With HSE06+D3(BJ), we obtain for neutral V_{O} (site 1 of 2) in CoIN₂O₂ in Pnma (calculated in a cell of 48 atoms) a calculated largest Eg near the Fermi energy of 2.036 eV and a calculated occupied-unoccupied gap of 2.036 eV. With SevenNet-0 (machine-learned potential), we obtain for Rh_{W} in β-Si₂W (1 in every 9 substituted) a substitutional energy of -0.3 eV.